crystal, symmetry, system, method, remark, result, expt.
ZrSnO4(001) slab, I4_1/amd, 3.4 Å film, LAK, doubtful: it includes the strain energy of another functional's geometry, specific surface energy 1.64 J/m2, -
In5P2As2Sb, I-4m2, -, DFT-PBEsol, doubtful, stiffness matrix element C44 34.20 GPa; polycrystalline Poisson's ratio ν (Hill average) 0.301; empirically estimated Vickers hardness 3.888 GPa; polycrystalline longitudinal sound velocity 4.121 km/s; polycrystalline shear wave velocity 2.197 km/s; elastic Debye temperature θ_D 239.9 K, -
ordered Sc0.75Al0.25N(11-20) slab, R-3m, 7.7 Å film, DFT (r2SCAN), -, EA 2.87 eV, -
bcc Fe(111) slab, -, 4.9 Å film, DFT-PBEsol, -, workfunction 3.60 eV, "work function = 4.81 eV (bcc, single crystal, (111) face, photoemission)"
PdPtS2, Pmm2, "Cu-on-Pt substitution (Cu_Pt) (site 2 of 2), 1 in 8", DFT-PBEsol, -, substitutional energy 0.64 eV, -
Pt, Fm-3m, "(110) surface, 9.8 Å film", MACE-MPA-0 (machine-learned potential), -, specific surface energy 2.06 J/m2, Pt (Fm-3m): mean surface energy = 2.28 J/m² (solid at melting point)
Pt2GeSi, Pm, -, DFT-PBEsol, -, N(E) within ~0.4 eV of E_F 0.262 states/eV per atom, -
B20 MnSi, P2_13, -, DFT-PBEsol, -, total magnetic moment per atom 0.48 Bohr magnetons per atom, "saturation moment per atom = 0.2 μB (B20, spontaneous moment per Mn; helimagnetic in zero field)"
beta-NiMn(110) slab, -, 6.1 Å film, DFT-PBE, -, total magnetic moment per atom 2.14 Bohr magnetons per atom, -
ordered Ta0.875Nb0.125, Im-3m, "neutral vacancy on the Nb sublattice (V_Nb), 32-atom cell", DFT-PBE, -, average outward displacement of the defect's nearest neighbors -0.149 Å; maximum host-atom displacement 0.149 Å, -
HfZrTi2Se8, Pm, "neutral vacancy on the Ti sublattice (V_Ti) (site 1 of 2), 24-atom cell, from the pure elements", MACE-MPA-0+D3(BJ) (machine-learned potential), -, formation enthalpy 4.16 eV, -
β-cristobalite SiO2(110) slab, I-42d, 5.3 Å film, r2SCAN+D4, -, ionization potential (IP) 7.77 eV, SiO2 (amorphous): ionisation energy = 9.4 eV
1T-SnSSe, -, "2D form, 3 layers", r2SCAN+D3(BJ), doubtful, ionization potential (IP) 6.68 eV, -
Hf2Ta3NbC6, Pm, "F-on-C substitution (F_C) (site 2 of 6), 1 in 12", SevenNet-0 (machine-learned potential), -, substitutional energy -1.99 eV, -
PdTeSe, P3m1, "Br-on-Se substitution (Br_Se) (site 1 of 3), 1 in 12", rSCAN, -, N(E) within ~0.4 eV of E_F 0.456 states/eV per atom, -
2H-MoS2, P63/mmc, "Fe substituting for Mo, 1 in 8", hybrid DFT (HSE06), doubtful, calculated largest gap near E_F 0.276 eV; calculated gap between the highest occupied and lowest unoccupied levels 0.223 eV, -
Ag, -, "(0001) film, about 7 Å thick, with Au for the outermost Ag", DFT-PBE, -, workfunction 4.90 eV, -
Hf4CN3, Cmmm, -, PET-OMAD-S (machine-learned potential), -, formation enthalpy -1.76 eV/atom, -
NaSc3HgSb3As, R3m, -, PET-OMat-S (machine-learned potential), -, volume 32.1 Å^3/atom, -
GaTa4Se8, F-43m, "neutral Ta interstitial, 26-atom cell, from the pure elements", DFT-PBE, doubtful: it includes the strain energy of another functional's geometry, formation enthalpy 2.56 eV, -
Al3As2Sb(010) slab, Imm2, 6.2 Å film, HSEsol, doubtful: so small a gap may close between the k-points, calculated band gap E_g 0.09 eV, -
IrSn2, Fm-3m, "Sb-on-Sn substitution (Sb_Sn), 12.5% Sb", DFT-PBEsol, -, N(E) within ~0.4 eV of E_F 0.321 states/eV per atom, -
Sn3ZnO4, Pmm2, "2D form, 1 layer", r2SCAN+D3(BJ), doubtful: it includes the strain energy of another functional's geometry, formation enthalpy -1.30 eV/atom, -
cementite (Fe3C), Pnma, "(100) surface, 12.5 Å film", SevenNet-0 (machine-learned potential), -, specific surface energy 2.88 J/m2, -